Simulation summary

The band of the O-H stretch of OH bonded to Hf and In (mixed with the O-H stretch of OH bonded to Hf; one mode per cell) at the reacting site after the step Hf-O-H* + InMe3 → Hf-O-InMe2* + CH4 (earlier: HfCl4 binds at O-H and loses Cl as HCl, then H2O replaces the grafted group's Cl with OH, releasing HCl (three times)) on alpha-cristobalite SiO₂ (101) surface carrying 4.9 × 10¹⁴ single silanols/cm² (simulation cell of 1.6 nm²) was studied in GGA-PBEsol (remark: not checked against measurements; noisy force constants; the product may have lower forms; rough, from few k-points), where its infrared intensity (per cell, summed over both in-plane directions) equals 57 km/mol.